| Compound | Symmetry | Theory | Remark | Result |
|---|---|---|---|---|
| molybdenum sulfide selenide | P3̄m1 | HSE06 + spin-orbit coupling | - | intrinsic Seebeck coefficient along the a axis at 900 K -43 uV/K; Seebeck tensor component S_cc at 900 K without doping -655 uV/K |
| BaAu₂SnS₄ | I222 | r2SCAN + spin-orbit coupling | The undoped crystal's own electrons and holes change the coefficient by 10 μV/K or more up to 10¹⁸ per cm³ at 900 K, and the second set's often at heavier doping and lower temperature too. Those values hang on the gap, and on giving electrons and holes the same relaxation time. r2SCAN usually makes a gap too narrow. HSE06 gives these bands a gap of 1.46 eV | intrinsic Seebeck coefficient along the a axis at 600 K -616 uV/K; intrinsic Seebeck coefficient along the a axis at 900 K -383 uV/K; intrinsic Seebeck coefficient along the b axis at 600 K 175 uV/K; intrinsic Seebeck coefficient along the b axis at 900 K 200 uV/K; Seebeck tensor component S_cc at 600 K without doping -55 uV/K; Seebeck tensor component S_cc at 900 K without doping 10 uV/K |